DFT results

Compound & Symmetry & Theory & Remark & Formation energy from the elements [eV per atom] \\
\hline
Mo₁₂IrRh₃ & Fm3̄ & SevenNet-0 (machine-learned potential) & - & -0.17 \\
WTi₅ZrN₇ & R3m & r2SCAN & doubtful: it includes the strain energy of another functional's geometry & -1.65 \\
Na₂ZnSiS₄ & Pc & N12 & doubtful: it includes the strain energy of another functional's geometry & -0.90 \\
RhCu4Ag4 & I4/mmm & optB88-vdW & doubtful: it includes the strain energy of another functional's geometry & 0.13 \\
Sc₂PbZrO₆ & R3 & r2SCAN & - & -3.26 \\
Zr4FePdP2 & Pm & PET-OMat-S (machine-learned potential) & - & -0.91 \\
LaPd₄Ga & Cmmm & LDA & doubtful: it includes the strain energy of another functional's geometry & -0.79 \\
Pt5AgP & P4/mmm & HSE06 & doubtful: it includes the strain energy of another functional's geometry & -0.30 \\
ordered Si₀.₅Ge₀.₅ & R3m & PBEsol & - & 0.02 \\
CaCoAuSi₂ & I4̄m2 & LDA & doubtful: it includes the strain energy of another functional's geometry & -0.53 \\
YCuHf₂N₄ & Cmcm & PET-OMat-S (machine-learned potential) & - & -1.40 \\
Al2Ga2N2PAs & Cm & PBEsol & - & -0.45 \\
FeNi₅ & Cmmm & PBEsol & - & -0.06 \\
Cs₃SbF₆ & R3 & MS-PBEl & doubtful: it includes the strain energy of another functional's geometry & -2.51 \\
Hf₃FeCo₂ & P3̄m1 & PET-OMat-S (machine-learned potential) & - & -0.38 \\
Pt₂Cu₇ & P3̄1m & r2SCAN & - & -0.08 \\
BaIn4O7 & Pmmn & SevenNet-l3i5 (machine-learned potential) & - & -1.71 \\
Sn₄Ge₂S₃Te₃ & P2/m & SevenNet-l3i5 (machine-learned potential) & - & -0.22 \\
PdCo₆Au₂In₃ & P3m1 & PBEsol & - & 0.19 \\
SrHfS3 & R-3 & PBEsol & - & -1.81 \\
ZrNbSi₂P₂ & P4mm & HSE06 & doubtful: it includes the strain energy of another functional's geometry & -0.83 \\
GeGaPSe & P3m1 & rev-vdW-DF2 & - & -0.26 \\
SrNiSn2Ge & I4mm & RPA@r2SCAN & - & -0.44 \\
NiPd₇Al₈ & Cm & PBEsol & - & -0.68 \\
ScCuO₃ & Pbcm & MACE-MPA-0 (machine-learned potential) & - & -2.09 \\
Ba2NiAl & R3m & MACE-MPA-0 (machine-learned potential) & - & -0.15 \\
ordered Rb₀.₅K₂.₅As & P3m1 & r2SCAN & - & -0.45 \\
Mg₄PdAg₂ & R3̄m & MACE-MPA-0 (machine-learned potential) & - & -0.32 \\
wurtzite-stannite Cu₂HgSiSe₄ & - & TPSS & doubtful: it includes the strain energy of another functional's geometry & -0.23 \\
CaMg2Pt & Cmcm & SevenNet-l3i5 (machine-learned potential) & - & -0.65 \\
ordered Ba₁.₅Sr₀.₅PbO₃ & P3̄m1 & LDA & doubtful: it includes the strain energy of another functional's geometry & -2.43 \\
Pb2ZrSnO6 & Pmm2 & r2SCAN & - & -2.15 \\